Computed values

## 2H-WSe2 (space group P6_3/mmc), Cd substitutional on W
HSE results
E(0/-1) - E_VBM: 0.40 eV
E_CBM - E(0/-1): 1.11 eV
E(-1/-2) - E_VBM: 1.21 eV
E_CBM - E(-1/-2): 0.31 eV

## amorphous In-Ga-Zn oxide (In:Ga:Zn = 1:3:2), O atom (neighbours Zn at 2.00 Å (which has 5 O), Ga at 2.00 Å (5 O), Zn at 2.01 Å (4 O), Zn at 2.04 Å (5 O)), defect-free, quenched sample 4, rearranged to a lower form, 1 eV broadening, energy scale calibrated to ZnO's measured peak
r²SCAN with half a core hole results
remark: not checked against measurements; a learned potential made the glass
σ_peak (O K-edge absorption, 1st of 3 peaks): 0.99 Mb
O K-edge XAS peak cross-section (peak 2 of 3): 0.86 Mb
absolute height of the 3rd of 3 oxygen K-edge absorption peaks: 1.23 Mb

## one Na atom on free-standing monolayer h-BN with a single B vacancy, at 2% biaxial tension
rev-vdW-DF2 on r²SCAN+rVV10 geometries results
remark: not checked against measurements; leaving the opening costs more
cross-layer diffusion barrier starting at the landing site: 2.84 eV

## non-crystalline In–Ga–Zn oxide with [In]:[Ga]:[Zn] = 1:2:1, Ga atom (neighbours O at 1.81, 1.85, 1.89 and 1.90 Å; nearest metal Zn at 3.04 Å; 3.02 Å from the defect) at interstitial H (charge +1; as a hydroxyl; nearest metals Zn at 2.3 Å, Ga at 2.5 Å, In at 2.7 Å, Zn at 2.8 Å and Ga at 3.0 Å)
LAK ΔSCF on r²SCAN geometries results
remark: not checked against measurements; a learned potential made the glass; includes a lasting rearrangement of the glass; without the cell's charged background, about 0.2 eV higher per unit of positive charge
ΔE_B(Ga 2p) with respect to the pristine-film Ga average: -0.23 eV

## β-Si3N4(0001) with 6.0 OH and 6.0 NH per nm², reaction O-H* + MoO2(acac)2 → O-MoO(OH)(acac)2* (MoO2(acac)2 = bis(acetylacetonato)dioxomolybdenum), 1.50 nm² cell, gas at 10 Pa
transition-state theory on rev-vdW-DF2//r²SCAN+rVV10 results
remark: this method missed its lab check on sticking probabilities; a higher saddle may lie on the way; an unconfirmed saddle; from a constrained structure, not a true saddle; the slab has a lower form; with estimated vibrations
log k (base 10, k in s⁻¹) for the surface reaction from the adsorbed state at 250 °C: 1.2

## bare Mo(110), reaction CoCp(CO)2 → Co(C5H5)(CO)* + CO* (dissociative adsorption), 1.12 nm² cell
RPBE//r²SCAN+rVV10 results
remark: r2SCAN+rVV10 missed its lab check on barriers
E_a from the adsorbed state: 0.13 eV
apparent activation energy (TS relative to the separated reactants): -1.93 eV
barrier for the reverse reaction: 0.32 eV

## vacancy of Pt beside a vacancy of Se in free-standing monolayer 1T-PtSe2
r²SCAN+rVV10 results
remark: depends on the cell's size; not checked against measurements
complex binding energy for neutral pair from neutral constituents (energy released on pairing): 1.01 eV

## Si(111), with one H on each top Si atom, etch step (*Si)GeHF2 → *SiH + GeF2(g) (GeF2 leaving), 1.15 nm² cell
ωB97M-V//r²SCAN+rVV10 results
remark: r2SCAN+rVV10 missed its lab check on desorption
ΔE_rxn (to separated products): 0.56 eV
desorption energy of the volatile product: 0.26 eV

## SiH4 adsorbed on the clean InP(110) surface, coverage 0.68 per nm², intact
r²SCAN+rVV10 results
remark: this method missed its lab check
adsorption energy (negative if bound): -0.36 eV

## gas-phase reaction Mg(NEt2)2 → MgH(NEt2) + EtN=CHMe
transition-state theory on PBE0-D3(BJ) results
remark: not checked against measurements; the saddle lies below the separated products
log10 of the high-pressure-limit unimolecular rate constant k∞ in s⁻¹ at 200 °C: -0.6
log10 of the high-pressure-limit unimolecular rate constant k∞ in s⁻¹ at 300 °C: 1.9
log10 of the high-pressure-limit unimolecular rate constant k∞ in s⁻¹ at 400 °C: 3.7

## slab model of the monoclinic ZrO2 (-101) surface (P21/c, free-standing, 4 cation layers), bare
r²SCAN+rVV10 results
remark: not checked against measurements; the film left that phase as it relaxed, and what it became depends on the search
surface excess energy per unit area relative to the parent crystal, averaged over both sides: 1.564 J/m^2
energy difference E − E_m (m: bulk monoclinic P21/c phase): 863.2 meV per cation
magnitude of the vacuum-level step across the film: 0.00 eV

## bare monoclinic HfO2(-111), surface Hf atom (bonded to 6 O, and to Cl of the adsorbate; 1.0 Å below the adsorbate-free surface's top heavy atom; one of 2 alike) beside intact adsorbed MoO2Cl2, coverage 0.76 per nm²
HSE06 ΔSCF on r²SCAN+rVV10 geometries results
remark: its lab check passed, but had no case like this; less sure for a transition metal in a compound
Hf 4f7/2 binding energy shift relative to the substrate peak: 0.15 eV

## bare C54-TiSi2(001), reaction HfCl4 → HfCl3* + Cl* at a full inhibitor layer of aniline (bound by aniline → C6H6N* + H*; 4.5 per nm²), less one molecule per cell,, 1.57 nm² cell
optB88-vdW//r²SCAN+rVV10 results
remark: not checked against measurements; from a constrained structure, not a true saddle; the inhibitors move aside, over an unknown barrier; the slab has a lower form; the top may be a constrained point on the way into the layer
apparent barrier (transition state vs. separated reactants): -0.04 eV
ΔE_TS, inhibited minus uninhibited surface, each at its best site: 3.17 eV

## (21-33) twin grain boundary in WC-structure MoP
GGA-PBEsol results
remark: not checked against measurements
ideal work of separation: 3.22 J/m^2

## polar orthorhombic (Pca21) Hf0.5Zr0.5O2 with Ga on 6.25% of the cation sites and Ta on 6.25% of the cation sites, stress-free, one quasi-random Hf14Zr14Ga2Ta2O64 cell, single domain, axis 1 the long one and 3 along the polarization as counted from fluorite
r²SCAN+rVV10 results
remark: not checked against measurements
stiffness tensor element c11: 342 GPa
stiffness tensor element c22: 387 GPa
stiffness tensor element c33: 389 GPa
stiffness tensor element c23: 128 GPa
stiffness tensor element c13: 98 GPa
stiffness tensor element c12: 128 GPa

## aqueous cleavage of the Sn-O bond of Sn(OH)3-OSn(OH)2CH3 (a cluster model of a tin-oxo resist) by HF with H3O⁺, 3 further explicit waters, etchant at 1 mol/L, its parts already together, a path on which the metal first binds the new group
ωB97M-V/SMD//B3LYP-D4 results
remark: this method missed its lab check; the metal has fewer neighbors than in many solids, so may react far more easily than its film; the metal may hold too few waters; ωB97M-V's barriers on metals are below measured ones; forms with a further bridge, which can be much lower, were left out
largest free energy barrier at 25 °C measured from the reactants or any preceding minimum: 45.6 kJ/mol
log10 of the reaction rate per bond in 1/s from the Eyring equation at 25 °C with the preassociated etchant complex at 1 M: 4.8